Simulation summary

According to DFT (LDA), the (100) face of Rh1 Ru1 (C2, #5) (12.6 Å thick film) has an electron work function of 5.09 eV.
According to DFT-PBE, the (110) face of vanadium (Im-3m, #229) (6.4 Å thick film) has an electron work function of 4.81 eV. When V (bcc, Im-3m) is measured, the work function is 4.3 eV (photoelectric emission).